First-principles data

crystal; symmetry; case; method; result
Ga2SiO5; Pnnm; -; r2SCAN; bulk modulus K 144 GPa
Cu2BeGeS4; I-4, No. 82; -; TASK; computed TASK band gap indirectness (E_dir − Eg) 0.28 eV
Sr3P4; Fdd2, No. 43; temperature: 600, bands: hse06, doping: 19; Boltzmann transport with scattering in proportion to the density of states (r2SCAN's bands fitted to HSE06's, with spin-orbit coupling); "Seebeck coefficient at 600 K and an electron concentration of 10¹⁹ cm⁻³ (scattering rate proportional to the DOS) -369 μV K⁻¹; p-type Seebeck coefficient S (10¹⁹ cm⁻³, 600 K, DOS-proportional scattering) 515 μV K⁻¹"
LaGeSbO6; P312, No. 149; -; r2SCAN; "crystal density 5.97 g cm⁻³; formation energy ΔEcp relative to the most competing phases -37 meV/atom; cohesive energy 5.41 eV/atom"
CuMoO4-III; -; -; Meep, on r2SCAN+U with the gap of HSE06; "WGP extinction ratio at 365 nm 3.1 dB; wire grid polarizer transmission (365 nm) 91 %"
Mo2C; P-31m, No. 162; (11-21) facet; r2SCAN; surface energy σ 2.50 J m⁻²
ZnInAsTe; R3m, No. 160; -; G0W0 from r2SCAN (with r2SCAN's spin-orbit coupling added); "computed minimum direct band gap (G0W0+SOC) 0.86 eV; computed difference between the direct and fundamental band gaps (G0W0+SOC) 0.00 eV"
Te3SeO8; P-1, No. 2; -; G0W0 with the Bethe-Salpeter equation (from r2SCAN); "computed Eg^opt (G0W0+BSE) 4.01 eV; lowest direct exciton energy (G0W0+BSE) 4.04 eV; computed exciton binding energy included in the optical gap 0.42 eV"